Simulation summary

PBEsol+D3(BJ) predicts that NaCdP [P63/mmc] (remark: doubtful: it relaxed to a cell whose proportions differ from the given one's by over 8%) has a bulk modulus of 42 GPa.
BLYP gives GaFeCo2 [P4/mmm] (with the lattice vectors of Co2FeAl) a density of states within about 0.2 eV of the Fermi level of 0.454 states/eV per atom, a mean Fermi velocity of 3.673 10⁵ m/s, a spin polarisation near the Fermi level of 10.13 % and a largest spin moment on one atom of 2.749 μB.
PBEsol predicts that Al7Ba2Si [P-4m2] has a bulk modulus of 57 GPa.
LDA gives IrMoZrHf [F-43m] a formation energy of -0.57 eV per atom.